NbRu2Pt in P4/mmm was studied in PBEsol, where its energy of formation equals -0.41 eV/atom.